Simulation summary

We ran HSE06 on a (100)-oriented surface of shcherbinaite (divanadium pentoxide) (3.5 Å slab) and found that its surface energy is 0.3 J/m².
When a neutral Al vacancy (V_Al) (next to 9 Al, 1 Fe and 1 Mn) in MnFeAl12 (#38) (28-atom supercell) is calculated with HSE06, the density of states within about 0.4 eV of the Fermi level is 0.249 states/eV per atom.
When Ta at the Sc position (Ta_Sc) in Sc2CrPt9 (#123) (1-in-4 replacement) is calculated with PBEsol+DMFT, the largest lasting moment of a d shell in the paramagnet is 3.903 μB and the largest instantaneous moment of a d shell is 4.064 μB.
We ran LDA on In4Ga3AlSe8 (#111) and found that its density of states within about 0.4 eV of the Fermi level is 0.148 states/eV per atom.